DFT results

La8P3Se5 in R-3m, neutral Se vacancy (site 3 of 3), 32-atom cell by r2SCAN+rVV10 -> density of states within about 0.4 eV of the Fermi level 0.488 states/eV per atom
CuRu$_{4}$Ta$_{3}$ in Pmmm, no. 47 by LDA -> density of states within about 0.4 eV of the Fermi level 0.457 states/eV per atom
Cd$_{5}$HgSe$_{4}$Te$_{2}$ in P3m1, no. 156, neutral missing tellurium atom (next to 4 Cd), 36-atom supercell by r²SCAN -> mean outward shift of the defect site's first shell of neighbours -0.397 Å, largest shift of a host atom 0.709 Å
Rh$_{5}$V$_{3}$ in Amm2, no. 38, neutral missing rhodium atom (site 3 of 3), 32-atom supercell by GGA-PBEsol -> density of states within about 0.4 eV of the Fermi level 1.058 states/eV per atom
CaGa$_{4}$O$_{7}$ in C2/c, no. 15, boron-for-gallium substitution (site 2 of 2), 1 in every 16 substituted by r2SCAN+rVV10 -> theoretical widest gap near the Fermi level 3.287 eV, theoretical gap between filled and empty levels 3.287 eV
CuHfNi$_{2}$ in I4/mmm, no. 139, (100) face, 5.6 Å thin film by AM05 (remark: doubtful: it includes the strain energy of another functional's geometry) -> surface energy 2.62 J/m²
ordered Ta$_{0.8}$Nb$_{0.2}$Mo in P4/mmm, no. 123, (110) face, 6.8 Å thin film by MACE-MPA-0 (machine-learned potential) -> surface energy 2.73 J/m²
Br$_{4}$Cl$_{2}$SeTl$_{2}$ in I4/m, no. 87, (101) face, 5.8 Å thin film by HSE -> ionization potential 7.20 eV
cubic perovskite FeO$_{3}$Sr in Pm$\bar{3}$m, no. 221, indium-for-iron substitution, 1 in every 7 substituted by LDA -> density of states within about 0.4 eV of the Fermi level 0.237 states/eV per atom, spin polarisation near the Fermi level -29.19 %, net spin moment of the cell 20.76 μB, largest spin moment on one atom 2.705 μB
YAu4 in C2/m, (001) surface, 9.4 Å film by LDA -> work function 5.03 eV
BiIrTh in F$\bar{4}$3m, no. 216, (110) face, 12.0 Å thin film by r2SCAN+SOC -> ionization potential 3.53 eV
B$_{4}$Ni in R$\bar{3}$m, no. 166, (11$\bar{2}$0) face, 10.1 Å thin film by vdW-DF3-opt2 (remark: doubtful: it includes the strain energy of another functional's geometry) -> surface energy 2.56 J/m²
Pt$_{7}$Sn$_{3}$ in C2/m, no. 12, (100) face, 7.6 Å thin film by r²SCAN -> density of states within about 0.2 eV of the Fermi level 0.446 states/eV per atom
Bi$_{3}$S$_{6}$Sb in Cmc2$_{1}$, no. 36, (110) face, 8.5 Å thin film by HSE -> electron affinity 3.53 eV
Hf$_{2}$PZnZr in Cmc2$_{1}$, no. 36 by GAM (remark: doubtful: it relaxed to a cell whose proportions differ from the given one's by over 8%) -> energy of formation -0.36 eV per atom
Ga$_{2}$HgSe$_{3}$Te in P1, no. 1, indium-for-mercury substitution, 1 in every 5 substituted by r²SCAN -> lattice constant a 5.936 Å, lattice constant b 6.036 Å, lattice constant c 6.857 Å, mean distance from the doped site to its 4 nearest neighbours 2.745 Å, change in volume per atom 1.344 %
O$_{3}$SnSr in C222$_{1}$, no. 20, neutral missing strontium atom (5-fold site), 40-atom cell, μ$_{i}$ = μ$_{i}$(pure element) by GGA-PBEsol -> defect formation energy 9.03 eV
Cu$_{3}$Ta in P4/mmm, no. 123, neutral missing copper atom (8-fold site), 32-atom supercell by GGA-PBEsol -> density of states within about 0.4 eV of the Fermi level 0.609 states/eV per atom
Ga3AlSe3S in P3m1, Te substituting for Se (site 6 of 6), 1 in 18 by r2SCAN+D3(BJ) -> lattice constant a 3.721 Å, lattice constant c 32.15 Å, mean distance from the doped site to its 3 nearest neighbours 2.608 Å, change in volume per atom 1.101 %
BiGaO3 in R-3, (11-20) surface, 7.8 Å film by r²SCAN -> surface energy 0.68 J/m²
InPd$_{6}$W in P4/mmm, no. 123 by GGA-PBEsol -> density of states within about 0.4 eV of the Fermi level 0.636 states/eV per atom
Al$_{2}$BInP$_{4}$ in Pm, no. 6, neutral missing phosphorus atom (site 4 of 4), 32-atom cell, μ$_{i}$ = μ$_{i}$(pure element) by LDA (remark: doubtful: it includes the strain energy of another functional's geometry) -> defect formation energy 1.99 eV
AuGaZr$_{4}$ in P4/mcc, no. 124, (101) face, 6.3 Å thin film by GGA-PBEsol -> work function 3.75 eV
HfO$_{8}$SiSn$_{2}$ in Immm, no. 71, (010) face, 9.8 Å thin film by LDA -> ionization potential 6.86 eV
Nb$_{3}$Ti in Fm$\bar{3}$m, no. 225, (110) face, 4.6 Å thin film by HSE -> work function 4.48 eV
Al$_{8}$MoTaTi$_{2}$ in Pmm2, no. 25, zinc-for-aluminum substitution (site 3 of 8), 1 in every 16 substituted by GGA-PBEsol -> substitution energy 0.25 eV
CrNiP in Pnma, no. 62, (010) face, 7.0 Å thin film by GGA-PBEsol (remark: not the ground state) -> work function 4.69 eV
As$_{2}$PdZr, thin film exposing the (100) face, thickness: approx. 8 Å, indexing: ordered cell by HSE -> theoretical band gap 0.00 eV
CoFe$_{5}$Mn$_{2}$ in I4mm, no. 107, (100) face, 5.9 Å thin film by GGA-PBEsol -> work function 4.99 eV
Sb$_{2}$Se$_{2}$Te in R3m, no. 160, lead-for-antimony substitution (next to 6 Se), 1 in every 14 substituted by HSE06+D3(BJ) -> theoretical widest gap near the Fermi level 0.622 eV, theoretical gap between filled and empty levels 0.000 eV
DyNiIn₂ in Cmcm by r²SCAN -> net moment 1.24 μB per atom
Mg$_{2}$P$_{4}$PbSi in I$\bar{4}$, no. 82 by GGA-PBEsol -> hole mass (harmonic mean over directions) 0.297 m_e, shear modulus (Hill average) 26.64 GPa, Young's modulus (Hill average) 70.08 GPa, highest zone-centre vibration of the computed cell 459.2 cm⁻¹, energy of mixing from MgSiP2 and MgPbP2 in the I-42d structure 2.895 meV/atom, Poisson's ratio (Hill average) 0.315